Calculated properties

| Formula | Symmetry | System | Method | Result |
|---|---|---|---|---|
| Nb4W | R-3m | - | PBEsol | near-Fermi-level density of states (DOS, window half-width ≈ 0.2 eV) 1.113 states/eV per atom |
| MgRuGa | Pmmm | - | LDA (VWN) | near-Fermi-level density of states (DOS, window half-width ≈ 0.2 eV) 0.581 states/eV per atom; average band velocity magnitude at EF 4.585 10⁵ m/s |
| TiSe | P6_3/mmc | [0001] axis strained uniaxially by +1% | r2SCAN | near-Fermi-level density of states (DOS, window half-width ≈ 0.2 eV) 0.588 states/eV per atom; average band velocity magnitude at EF 2.440 10⁵ m/s; energy relative to the unstrained structure 0.907 meV/atom; uniaxial stress (+ tensile, − compressive) 1.894 GPa |
| Cu3BiS4 | I-42m | - | PBEsol+D3 | near-Fermi-level density of states (DOS, window half-width ≈ 0.2 eV) 0.613 states/eV per atom |